Simulation summary

G0W0@ωB97X-D3(BJ)//ωB97X-D3(BJ) run on gaseous TiCl4(NCMe), name: (acetonitrile)tetrachlorotitanium (remark: not checked against measurements) finished: binding energy of occupied level 7 (counted from the highest, with levels of like energy grouped) = 13.1 eV, binding energy of occupied level 8 (counted from the highest, with levels of like energy grouped) = 14.1 eV, binding energy of occupied level 9 (counted from the highest, with levels of like energy grouped) = 16.2 eV, binding energy of occupied level 10 (counted from the highest, with levels of like energy grouped) = 17.2 eV, binding energy of occupied level 11 (counted from the highest, with levels of like energy grouped) = 18.6 eV, binding energy of occupied level 12 (counted from the highest, with levels of like energy grouped) = 24.3 eV
G0W0@ωB97X-D3(BJ)//ωB97X-D3(BJ) run on gaseous RuOF4, name: tetrafluorooxoruthenium (remark: not checked against measurements) finished: binding energy of occupied level 7 (counted from the highest, with levels of like energy grouped) = 18.3 eV, binding energy of occupied level 8 (counted from the highest, with levels of like energy grouped) = 18.4 eV, binding energy of occupied level 9 (counted from the highest, with levels of like energy grouped) = 19.0 eV, binding energy of occupied level 10 (counted from the highest, with levels of like energy grouped) = 19.3 eV, binding energy of occupied level 11 (counted from the highest, with levels of like energy grouped) = 32.6 eV, binding energy of occupied level 12 (counted from the highest, with levels of like energy grouped) = 36.6 eV
G0W0@ωB97X-D3(BJ)//ωB97X-D3(BJ) run on gaseous SiMe, name: methylsilicon (remark: not checked against measurements) finished: binding energy of occupied level 7 (counted from the highest, with levels of like energy grouped) = 15.4 eV, binding energy of occupied level 8 (counted from the highest, with levels of like energy grouped) = 22.7 eV
G0W0@ωB97X-D3(BJ)//ωB97X-D3(BJ) run on gaseous RuMe(CO), name: carbonyl(methyl)ruthenium (remark: not checked against measurements) finished: binding energy of occupied level 7 (counted from the highest, with levels of like energy grouped) = 10.3 eV, binding energy of occupied level 8 (counted from the highest, with levels of like energy grouped) = 13.6 eV, binding energy of occupied level 9 (counted from the highest, with levels of like energy grouped) = 13.7 eV, binding energy of occupied level 10 (counted from the highest, with levels of like energy grouped) = 14.8 eV, binding energy of occupied level 11 (counted from the highest, with levels of like energy grouped) = 14.8 eV, binding energy of occupied level 12 (counted from the highest, with levels of like energy grouped) = 18.0 eV